Computed values

formula	symmetry	method	calculated minimum direct energy gap [eV]	calculated E_gap with SO coupling [eV]	calculated lowest direct bandgap including spin-orbit interaction [eV]
LiTlPbCl₄	No. 11	HSE06	4.56	3.94	3.98